{"compound": "otherwise H-covered 4H-SiC(0001)", "system": "reaction SiH2(g) → SiH2* (addition to dangling bonds; the Si atom bridges the two sites) at two neighbouring top atoms (bare Si and bare Si), 0.98 nm² cell", "method": "rev-vdW-DF2//r²SCAN+rVV10", "remark": "not checked against measurements; a structure isn't fully relaxed; its electronic state is in doubt", "reaction energy ΔE, separated reactants → product [eV]": -4.18}
{"compound": "cubic Y2O3", "space_group": "Ia-3", "system": "Pb(Y), at the 8a Wyckoff position with 6 O nearest neighbours, average distance 2.28 Å", "method": "r²SCAN with HSE06 band edges", "remark": "spin-orbit coupling matters here, and is left out; the host's gap may be too narrow; this method missed its lab check", "(+/-) thermodynamic transition level above the valence band edge [eV]": 2.59, "(+/-) thermodynamic transition level below the conduction band edge [eV]": 3.07}